Simulation summary

[PBEsol on rescaled r2SCAN geometries] cubic aluminum (Fm-3m), substitutional-interstitial Ti-H pair (Ti on the Al site), supercell, N_sites = 108 (remark: not checked against measurements; takes r2SCAN's k-mesh correction, which is too large for this functional; only an order of magnitude, with no vibrational entropy): log10 of the equilibrium association constant K = [XY]/([X][Y]) in dilute solution at 100 °C (pair and free-solute concentrations per host atom) = 4.9, log10 of the equilibrium association constant K = [XY]/([X][Y]) in dilute solution at 400 °C (pair and free-solute concentrations per host atom) = 3.0
[PBEsol on rescaled r2SCAN geometries] cubic copper (Fm-3m), substitutional-interstitial Mg-C pair (Mg on the Cu site), supercell, N_sites = 108 (remark: not checked against measurements; only an order of magnitude, with no vibrational entropy): log10 of the equilibrium association constant K = [XY]/([X][Y]) in dilute solution at 100 °C (pair and free-solute concentrations per host atom) = 2.9, log10 of the equilibrium association constant K = [XY]/([X][Y]) in dilute solution at 400 °C (pair and free-solute concentrations per host atom) = 2.1
[PBEsol on rescaled r2SCAN geometries] cubic molybdenum (Im-3m), substitutional-interstitial Al-O pair (Al on the Mo site), supercell, N_sites = 108 (remark: not checked against measurements; the interaction reaches far, so further shells and periodic images may matter; only an order of magnitude, with no vibrational entropy): log10 of the equilibrium association constant K = [XY]/([X][Y]) in dilute solution at 100 °C (pair and free-solute concentrations per host atom) = 14.0, log10 of the equilibrium association constant K = [XY]/([X][Y]) in dilute solution at 400 °C (pair and free-solute concentrations per host atom) = 7.9